Simulation summary

- Y-Bi compound Y<sub>4</sub>Bi<sub>3</sub> [I-43d], substitutional Cd on the Bi site, substituted fraction x = 1/12: hybrid DFT (HSE06) substitution energy 1.5 eV
- Ge<sub>4</sub>SSe<sub>3</sub> [Pm], substitutional P on the S site (site 1 of 2), substituted fraction x = 1/4: rVV10 substitution energy 1.7 eV
- Sn<sub>3</sub>Ge<sub>3</sub>Si [Cm], substitutional As on the Sn site (site 5 of 6), substituted fraction x = 1/18: r2SCAN+SOC (remark: doubtful: it includes the strain energy of another functional's geometry) substitution energy 0.6 eV
- Ba<sub>3</sub>Ta<sub>4</sub>O<sub>12</sub> (barium tantalum oxide) [Im-3m], substitutional Nb on the Ta site, substituted fraction x = 1/8: r2SCAN+SOC (remark: doubtful: it includes the strain energy of another functional's geometry) substitution energy 0.3 eV
- BaNiO2 [Cmcm], Au substituting for Ni, 1 in 8: DFT (PBEsol) (remark: doubtful) substitution energy 2.6 eV
- Ru-Ni-Al compound Ru<sub>6</sub>NiAl<sub>7</sub> [R-3], substitutional In on the Al site (next to 2 Ni and 6 Ru), substituted fraction x = 1/14: LAK (remark: doubtful: it includes the strain energy of another functional's geometry) substitution energy 2.1 eV
- CoCu2Al4 [C2/m], Ag substituting for Cu, 1 in 10: DFT (PBEsol) substitution energy 0.3 eV
- wurtzite InN [P63mc], Ag substituting for In, 1 in 18: PET-OMat-S (machine-learned potential) substitution energy 3.9 eV
- platinum(II) sulfide [P4<sub>2</sub>/m], substitutional B on the Pt site (site 1 of 3), substituted fraction x = 1/16: hybrid DFT (HSE06) (remark: doubtful: it includes the strain energy of another functional's geometry) substitution energy 3.4 eV
- TaPt<sub>3</sub>Se<sub>8</sub> (tantalum platinum selenide) [P-3m1], substitutional Cl on the Se site (site 2 of 4), substituted fraction x = 1/24: DFT (r2SCAN) (remark: doubtful: it includes the strain energy of another functional's geometry) substitution energy 0.4 eV
- LaPdGa [P-6m2], Al substituting for Ga, 1 in 12: optB88-vdW (remark: doubtful: it includes the strain energy of another functional's geometry) substitution energy 0.2 eV
- trirutile-type MgBi<sub>2</sub>O<sub>6</sub>, substitutional Nb on the Bi site, substituted fraction x = 1/8: DFT (r2SCAN) substitution energy -6.8 eV
- fergusonite gadolinium tantalate [C2/c], substitutional Au on the Ta site, substituted fraction x = 1/4: hybrid DFT (HSE06) (remark: doubtful: it includes the strain energy of another functional's geometry) substitution energy 13.3 eV
- Sr2SnO4 [Cmce], Pb substituting for Sr, 1 in 8: DFT (PBEsol) substitution energy 3.9 eV
- HfPd6Ag [P4/mmm], Cu substituting for Ag, 1 in 4: PET-MAD-S 1.6 (machine-learned potential) substitution energy -0.1 eV
- TiAlN<sub>2</sub> (titanium aluminum nitride) [I-42d], substitutional Ga on the Al site, substituted fraction x = 1/8: PET-OMat-S (machine-learned potential) substitution energy 1.9 eV
- LiVSe<sub>2</sub> (lithium vanadium selenide) [R3m], substitutional Sn on the vanadium site, substituted fraction x = 1/7: SevenNet-l3i5 (machine-learned potential) substitution energy 1.9 eV
- Sc<sub>4</sub>Ge<sub>2</sub>O [I4/mmm], substitutional Bi on the Ge site, substituted fraction x = 1/10: hybrid DFT (HSE06) substitution energy 0.4 eV
- AgNCO [P2<sub>1</sub>/m], substitutional Br on the O site, substituted fraction x = 1/8: HSE06+D3(BJ) (remark: doubtful: it includes the strain energy of another functional's geometry) substitution energy 0.9 eV
- 2H β-gallium selenide, substitutional Ni on the Se site, substituted fraction x = 1/16: r2SCAN+rVV10 substitution energy 3.3 eV
- MgCd<sub>2</sub>ZnO<sub>4</sub> (magnesium cadmium zinc oxide) [Cm], substitutional In on the Mg site (site 1 of 2), substituted fraction x = 1/4: hybrid DFT (HSE06) (remark: doubtful: it includes the strain energy of another functional's geometry) substitution energy 2.7 eV
- MgCd5Te6 [P-4m2], P substituting for Te (site 1 of 3), 1 in 12: DFT (PBEsol) substitution energy 1.6 eV
- SrRhCoSi2 [I-4m2], Ni substituting for Si, 1 in 10: hybrid DFT (HSE06) substitution energy 2.5 eV
- zinc-blende aluminum phosphide, substitutional Pd on the Al site, substituted fraction x = 1/27: DFT (PBEsol) (remark: doubtful) substitution energy 2.2 eV
- PbZnS2 [P3m1], Se substituting for S (site 4 of 4), 1 in 16: HSE06+D3(BJ) (remark: doubtful: it includes the strain energy of another functional's geometry) substitution energy 0.0 eV
- stannite-type Cu<sub>2</sub>CdGeTe<sub>4</sub>, substitutional Ti on the Cu site, substituted fraction x = 1/8: DFT (PBEsol) (remark: doubtful) substitution energy 0.2 eV
- MgCuMn3O8 [C2/m], V substituting for Mn (site 1 of 2), 1 in 6: DFT (PBEsol) (remark: doubtful) substitution energy -1.9 eV
- zinc diarsenide [P2<sub>1</sub>/c], substitutional Cd on the Zn site (site 1 of 2), substituted fraction x = 1/16: r2SCAN+D3(BJ)+SOC (remark: doubtful: it includes the strain energy of another functional's geometry) substitution energy 0.6 eV
- open-framework silicon (Si24) [Cmcm], substitutional W dopant (site 2 of 3), substituted fraction x = 1/36: BEEF-vdW (remark: doubtful: it includes the strain energy of another functional's geometry) substitution energy 3.8 eV
- Lu-Au-Al compound LuAuAl [P31m], substitutional Hf on the Lu site, substituted fraction x = 1/9: r2SCAN+rVV10+SOC (remark: doubtful: it includes the strain energy of another functional's geometry) substitution energy 0.7 eV
- Ag<sub>3</sub>SbSe<sub>3</sub> [R-3], substitutional As on the Sb site, substituted fraction x = 1/4: PET-OMAD-S+D3(BJ) (machine-learned potential) (remark: doubtful: it relaxed to a cell whose proportions differ from the given one's by over 8%) substitution energy 0.5 eV
- Ru-Pt-Ni-Al compound Ru<sub>2</sub>PtNiAl<sub>4</sub> [P4/mmm], substitutional Cu on the Ni site, substituted fraction x = 1/4: DFT (PBEsol) (remark: doubtful) substitution energy 0.7 eV